Simulation summary

Within r²SCAN, Zn2SnO4 (P4122) with Ge on 12.5% of the Zn sites (3.1×10²¹ cm⁻³) (periodic array of neutral dopants, site beside 4 O, at the undoped r2SCAN lattice, site symmetry 2, no spin-orbit coupling) (remark: not checked against measurements; another form is close in energy, and other methods may prefer it; the conduction band edge is ill-defined) is found to have an energy of the lowest split conduction-band-edge level in the doped crystal relative to the undoped edge of -1.226 eV, a spectral weight of the lowest level of the split conduction band edge of 59 %, a ΔE of the second-lowest split CBM level (doped minus undoped) of 1.072 eV and a spectral weight of the second-lowest level of the split conduction band edge of 37 %.
Within binary-encounter-Bethe (BEB) theory on G0W0 levels//ωB97X-D3(BJ), gaseous B(allyl)Cl2 (name: (allyl)dichloroborane) (remark: not checked against measurements) is found to have an electron kinetic energy at the ionisation cross-section peak (E_peak) of 71 eV.